Computed values

rVV10 predicts that a sheet of SbAsO3 (P21/c) (3 layers) has an ionisation energy of 5.9 eV.